Computed values

Task: estimate the DFT-r2SCAN result for Na3TcO5 in P3121.
Answer: electron DOS mass m_de 11 m₀, conduction-band effective DOS at 300 K 9e+20 per cm³, energy difference between the first and second conduction bands 0.03 eV, m_h 26 m₀, hole density-of-states effective mass 29 m₀ and effective DOS N_v (T = 300 K) 3.9e+21 per cm³